DFT results

- Ti$_2$BC [P2$_1$/m], (100) face, 4.4 Å film: PBEsol surface energy 1.92 J/m2
- LaScYSbO$_6$ [R3]: SevenNet-0 (machine-learned potential) volume 15.1 Å³/atom